Calculated properties

rVV10 run on monoclinic C3H3BrN2O3 in P2_1/m, monoclinic, +1% biaxial strain in the (001) plane, other dimensions held finished: theoretical smallest direct gap = 2.904 eV